Simulation summary

crystal & symmetry & system & functional & static dielectric constant \\
\hline
Na$_{2}$TlBiI$_{4}$Br$_{2}$ & P1 & - & r2SCAN & 12.9 \\
LaIrH6 & R-3m & +2.4% biaxial strain in the (11-20) plane, other dimensions held & PBEsol & 34.1 \\